Computed values

Crystal, Symmetry, Functional, Volume [Å³ per atom]
Mg2RuPt9, P4/mmm, r²SCAN, 15
Au4GaSb, P-1, r²SCAN, 20